First-principles data

| Compound | Space group | Case | Theory | Remark | Magnetic moment [μB per atom] |
|---|---|---|---|---|---|
| monoclinic VZrS₄ | No. 10 | - | DFT-PBE | - | 0.17 |
| monoclinic CoCu₃Al₅ | No. 10 | - | DFT (r2SCAN) | - | 0.17 |
| rutile-type nickelous fluoride | - | uniaxial strain ∥ [110]: +0.8% | DFT-PBEsol | - | 0.00 |
| tetragonal Mn₂As (dimanganese arsenide) | No. 129 | spins antiparallel between neighbouring (110) planes | DFT-PBEsol | - | 0.43 |
| rhombohedral MgNiTi₂O₆ | No. 146 | +2% biaxial strain in (0001), no Poisson relaxation | DFT-PBEsol | - | 0.20 |
| rhombohedral AuFe | No. 166 | cell parameters taken from NiFe | DFT (LDA) | - | 1.01 |
| cubic PbVO₃ | No. 221 | at p = 12 GPa | DFT (r2SCAN) | doubtful | 0.20 |
| monoclinic RuCoNi₂ | No. 9 | uniaxial strain ∥ [100]: +2.4%, transverse dimensions constant | DFT (r2SCAN) | - | 1.04 |
| monoclinic NaNiGe₂O₆ | No. 15 | - | DFT (r2SCAN) | - | 0.10 |
| TaMn | Cmmm | - | DFT (LDA) | - | 0.15 |
| Ruddlesden–Popper Sr₃Co₂O₅Cl₂ | - | uniaxial strain ∥ [110]: +0.75% | PBE+D3(BJ) | doubtful | 0.26 |
| tetragonal Co₃Pt₂Cu₃ | No. 115 | - | BLYP | - | 0.73 |